We ran DFT-HSE06 on AgCd2GaS2Se2 in Cm and found that its ΔHf is -0.60 eV per atom.